First-principles data

β-Si3N4, interstitial N, charge state +2, Cs symmetry
functional: r2SCAN
N–N bond length at the defect: 1.171 Å
net integrated spin magnetization: 1 Bohr magnetons

GaN, interstitial N, charge state 0, Cs symmetry
functional: RPBE at r2SCAN's lattice
N–N bond length at the defect: 1.355 Å